Computed values

DFT (r2SCAN) predicts that KThP3O10 (space group P212121, No. 19) has a static k value of 9.9.

DFT (r2SCAN) predicts that cadmium hydroxyfluoride (space group Pmn21, No. 31) has a static k value of 7.6.